{"formula": "a-Ga-Zn-O (cation ratio Ga:Zn = 1:5)", "case": "O atom (bonded to 1 Ga and 3 Zn; 2.44 Å from the defect) at an O vacancy holding one H (charge -1; as H on metal; the missing O was bonded to 5 Zn; nearest metals Zn at 2.0 Å, Zn at 2.0 Å, Zn at 2.2 Å, Zn at 2.4 Å and Zn at 2.5 Å)", "xc": "LAK on r2SCAN geometries", "remark": "such values missed their lab check; a learned potential made the glass; it may ionize in a larger cell; metals trap two of the electrons, and in HSE06 such forms are almost never as stable as charge +1", "C_Q(¹⁷O) [MHz]": -3.17}
{"formula": "alpha-aluminum oxide", "sg": "R-3c", "case": "Al-site Zr neighboring Al-site Y, charge -1, spin 1, about C1 symmetry, nucleus: O with 2 Al at 1.73 to 1.81 Å, 1 Y at 2.10 Å and 1 Zr at 2.14 Å, 2.14 Å from the atom with the most spin", "xc": "HSE06", "oxygen-17 hyperfine interaction tensor eigenvalue closest to zero [MHz]": 0.81, "intermediate-magnitude principal value of the ¹⁷O hyperfine tensor [MHz]": 2.63, "¹⁷O principal hyperfine coupling constant (largest in magnitude) [MHz]": 6.30, "core-polarisation term of the isotropic ¹⁷O HFCC [MHz]": 0.42}
{"formula": "copper", "sg": "Fm-3m", "case": "Br adatom on the (100) surface, unreconstructed, with the step along [011], on the vicinal (9 -1 1) surface with terraces 11.4 Å wide, one Br per 7.6 Å of step, with Br in the terrace's middle, bonded to 1 Cu of the terrace", "xc": "PBEsol", "vertical distance above the unrelaxed terrace plane [angstrom]": 2.26, "minimum Br-Cu distance [angstrom]": 2.28}
{"formula": "gallium(III) arsenide", "case": "As vacancy neighboring antisite Ga on the As sublattice, net spin 1 μB at charge 0 and 0 μB at charge -1, in a metastable form at charge -1", "xc": "HSE06", "remark": "such values missed their lab check", "reorganisation energy λ for q = 0, starting at the q = -1 equilibrium geometry [eV]": 0.21, "Huang–Rhys factor S for relaxation in charge state 0 from the geometry of charge state -1": 16, "ħΩ (charge 0, 0/-1 configuration coordinate) [meV]": 13, "reorganisation energy λ for q = -1, starting at the q = 0 equilibrium geometry [eV]": 0.22, "Huang–Rhys factor S for relaxation in charge state -1 from the geometry of charge state 0": 16, "ħΩ (charge -1, 0/-1 configuration coordinate) [meV]": 13}
{"formula": "gaseous AlBr3(OMe2)", "case": "name: tribromo(dimethyl ether)aluminium", "xc": "binary-encounter-Bethe (BEB) theory on G0W0 levels//ωB97X-D3(BJ)", "remark": "this method missed its lab check", "peak electron-impact total ionization cross section (TICS) [Å²]": 23.1}
{"formula": "amorphous In-Ga oxide (In:Ga = 1:1)", "case": "O atom (bonded to 2 In and 1 Ga; 2.89 Å from the defect) at an O vacancy with one H 2.1 Å away (charge -1; as H on metal; the missing O was bonded to 3 Ga; the metals nearest to the vacant site are Ga at 1.7 Å, In at 1.7 Å, Ga at 2.7 Å, Ga at 3.3 Å and Ga at 3.4 Å)", "xc": "r2SCAN", "remark": "such values missed their lab check; a learned potential made the glass; metals trap two of the electrons, and in HSE06 such forms are almost never as stable as charge +1; includes a lasting rearrangement of the glass", "C_Q(¹⁷O) [MHz]": 5.50, "EFG asymmetry parameter η": 0.17}
{"formula": "reaction cyclo[C(CH3)(CHC(CH3)(O))OSi]* → SiOC(CH3)(CHC(CH3)(O))* on Rh(100)", "xc": "optB88-vdW//rev-vdW-DF2", "remark": "not checked against measurements", "surface reaction energy ΔE, each adsorbate in its own cell [eV]": 0.44}
{"formula": "α-quartz silicon dioxide", "sg": "P3_221", "case": "B at an interstitial site, net spin 0 μB at charge +1 and 1 μB at charge 0, in a metastable form at charge 0", "xc": "HISS + one-dimensional multiphonon theory with HSE06 coupling", "remark": "one charge is never the lowest (negative U); from an extrapolated curve; near or past the s-wave limit, so it only shows fast capture; such values missed their lab check badly, and real capture can be far faster", "σn(T = 300 K) for direct multiphonon capture of an electron at a defect of charge +1 [cm²]": 2.1e-13}
{"formula": "aluminum antimonide", "case": "Al-site Na, charge -2, no free-carrier scattering, 1e20 defects/cm³", "xc": "r2SCAN + T-matrix and Boltzmann transport", "remark": "this method missed its lab check on dopants that give free carriers; the defect's scattering is probably a little low", "lattice contribution to thermal conductivity at 300 K including boundary scattering with Lb = 20 nm [W/m·K]": 3.85, "lattice contribution to thermal conductivity at 300 K including boundary scattering with Lb = 100 nm [W/m·K]": 7.01, "lattice contribution to thermal conductivity at 300 K including boundary scattering with Lb = 1000 nm [W/m·K]": 10.9}
{"formula": "aluminum nitride", "case": "Al vacancy neighboring Al-site Mg, charge 0, spin 1, about Cs symmetry, nucleus: Al with 4 N at 1.87 to 1.88 Å, 5.11 Å from the atom with the most spin, mean of 2 alike", "xc": "DD-PBE0 on HSE06 geometries", "remark": "the ground state is unsure; may be spin-contaminated; the isotropic part lacks core polarization", "²⁷Al isotropic hyperfine coupling constant [MHz]": -14.4, "b(²⁷Al) = (A∥ − A_iso)/2 [MHz]": 0.68}
{"formula": "a-In-Zn-O (cation ratio In:Zn = 5:1)", "case": "In atom (bonded to 5 O; 3.91 Å from the defect) at interstitial H (charge -1; as a hydroxyl; nearest metals Zn at 2.2 Å, In at 2.3 Å, In at 2.6 Å, In at 2.8 Å and In at 3.4 Å)", "xc": "HSE06 on r2SCAN geometries", "remark": "such values missed their lab check, which had only other elements; a learned potential made the glass; it may ionize in a larger cell; metals trap two of the electrons, and in HSE06 such forms are almost never as stable as charge +1", "nuclear quadrupole interaction constant C_Q(¹¹⁵In) [MHz]": -144}
{"formula": "monoclinic zirconium dioxide", "case": "O vacancy neighboring Zr-site Ta, charge +1, on the O site with 4 Zr at 2.15 to 2.27 Å", "xc": "r2SCAN", "remark": "the vacancy's electrons may be shared out unevenly", "Bader charge of one O atom 1.9 Å from the defect center (lower value of the 2 types at that distance) [e]": -1.34, "Bader charge on a single O atom at 1.9 Å from the defect centre, the higher of 2 distinct values there [e]": -1.27, "Bader charge of one O atom 2.0 Å from the defect center [e]": -1.34, "Bader charge of one Zr atom 2.6 Å from the defect center [e]": 2.28, "Bader charge of one Zr atom 2.7 Å from the defect center (lower value of the 2 types at that distance) [e]": 2.46, "Bader charge on a single Zr atom at 2.7 Å from the defect centre, the higher of 2 distinct values there [e]": 2.54}
{"formula": "dinickel silicide", "sg": "Pnma", "case": "He hopping between interstitial positions, at the highest saddle for diffusion along [010], He next to 3 Ni and 1 Si", "xc": "r2SCAN", "Bader charge on He [e]": -0.12, "Bader atomic volume of helium [Å³]": 3.7}
{"formula": "fluorite cerium dioxide", "case": "Ce-site Gd", "xc": "HSE06", "r_min(Gd–O), charge state q = -1 [angstrom]": 2.40, "off-center distance of the Gd dopant, charge state -1 [angstrom]": 0.00}
{"formula": "a 2-atom Nb cluster on bare rutile TiO2(110)", "case": "lowest form found, unreacted with the surface", "xc": "rev-vdW-DF2", "remark": "the same calculation in r2SCAN+rVV10 missed its lab check; rests on an intact structure that is metastable against reacting with the surface; the program warned about an electronic state; its magnetic state differs between methods; depends on the slab's thickness", "energy released per atom on forming the adsorbed cluster from free gas-phase atoms (positive if exothermic) [eV]": 5.65}
{"formula": "a-In-Zn-O (cation ratio In:Zn = 1:1)", "case": "O atom (bonded to 2 In and 2 Zn; 3.32 Å from the defect) at an O vacancy (charge +2; the missing O was bonded to 4 In; nearest metals In at 1.7 Å, In at 2.5 Å, In at 2.7 Å, In at 2.7 Å and Zn at 3.5 Å)", "xc": "r2SCAN", "remark": "such values missed their lab check; a learned potential made the glass; the structure isn't a minimum in HSE06", "C_Q(¹⁷O) [MHz]": -3.95, "EFG asymmetry parameter η": 0.41}
{"formula": "a single Ta adatom on Ru(0001) under 3% of biaxial compression", "xc": "r2SCAN+rVV10", "shortest distance to an Ru atom at the transition state of the lowest-barrier hop [angstrom]": 2.31, "perpendicular height at the transition state for the most favourable hop, referenced to the clean surface's highest atom [angstrom]": 1.87, "net Bader charge at the saddle point of the lowest-energy hopping path [e]": 0.88, "magnitude of the adatom's Hirshfeld spin moment at the transition state of the lowest-barrier hop [μB]": 0.00}
{"formula": "CH3 on Se's site in free-standing monolayer 2H-MoSe2", "xc": "HSE06", "remark": "the same atoms are lower as another defect; such sites, shapes and spins missed their lab check", "total spin magnetization for charge state +1 [μB]": 0.0, "total spin magnetization for charge state 0 [μB]": 1}
{"formula": "β-Si3N4 (0001) facet functionalized with OH at 6.0/nm² and NH at 6.0/nm²", "case": "Al atom (bonded to 3 Cl, and to O of the surface) of intact adsorbed AlCl3, coverage 0.67 per nm²", "xc": "r2SCAN ΔSCF on r2SCAN+rVV10 geometries", "remark": "its lab check passed, but had no case like this; the surface is metastable, as it has a lower form; its calibration, in a metal, may not carry over; a bond of the surface opens", "EB(Al 2p3/2) (adsorbate-free surface E_vac = 0, calibrated to one experimental line) [eV]": 80.36}
{"formula": "gallium(III) nitride", "case": "Ga-site Mg neighboring Ga-site B, charge 0, spin 1/2, about C1 symmetry, nucleus: N with 4 Ga at 1.94 to 1.96 Å, 2.97 Å from the atom with the most spin", "xc": "HSE06", "p-orbital spin population in the atom's PAW sphere [electrons]": 0.032}
{"formula": "1T-hafnium disulphide", "case": "N at an interstitial site", "xc": "HSE06", "remark": "a lower state may be missing; a charge may not be stable; this method missed its lab check", "E(+1/0) - E_VBM [eV]": 0.21, "E_CBM - E(+1/0) [eV]": 1.65, "E(0/−1) - E_VBM [eV]": 0.35, "E_CBM - E(0/−1) [eV]": 1.52}
{"formula": "Sn-substituted GaP (F-43m, 1.56% Sn occupancy on the Ga site, 3.9×10²⁰ cm⁻³)", "case": "periodic array of neutral dopants, at the undoped r2SCAN lattice, no spin-orbit coupling", "xc": "r2SCAN", "remark": "the same calculation in HSE06 missed its lab check; the sampled k-points may miss some valleys", "Fermi level position with respect to the valence band edge (EF − Ev) [eV]": 1.958, "optical m* for n-type carriers [m_e]": 0.410, "unscreened Drude plasma energy [eV]": 1.14}
{"formula": "amorphous In-Ga-Zn-O (In:Ga:Zn = 1:1:4)", "case": "O atom (bonded to 2 Ga and 1 Zn; 1.82 Å from the defect) at interstitial H (charge -1; as a hydroxyl; nearest metals Ga at 2.4 Å, Ga at 2.6 Å, Ga at 2.6 Å, Zn at 2.7 Å and Zn at 2.8 Å)", "xc": "LAK on r2SCAN geometries", "remark": "such values missed their lab check; a learned potential made the glass; it may ionize in a larger cell; metals trap two of the electrons, and in HSE06 such forms are almost never as stable as charge +1; includes a lasting rearrangement of the glass", "C_Q(¹⁷O) [MHz]": 4.32}
{"formula": "gaseous AlH2(vinyl)", "case": "name: dihydrido(vinyl)aluminium", "xc": "G0W0@ωB97X-D3(BJ)//ωB97X-D3(BJ)", "remark": "not checked against measurements", "binding energy of occupied level 2, counted from the highest, with levels of like energy grouped [eV]": 10.8, "binding energy of occupied level 3, counted from the highest, with levels of like energy grouped [eV]": 11.3, "binding energy of occupied level 4, counted from the highest, with levels of like energy grouped [eV]": 13.6, "binding energy of occupied level 5, counted from the highest, with levels of like energy grouped [eV]": 14.6, "binding energy of occupied level 6, counted from the highest, with levels of like energy grouped [eV]": 16.0, "binding energy of occupied level 7, counted from the highest, with levels of like energy grouped [eV]": 19.0}